Cu2HgSiTe3S (space group Cm) was studied in r²SCAN and r²SCAN+rVV10, where its highest polar longitudinal frequency equals 467 cm-1. Within r²SCAN and r²SCAN+rVV10, CaGa2Se4 (space group Cccm) is found to have a highest polar longitudinal frequency of 285 cm-1.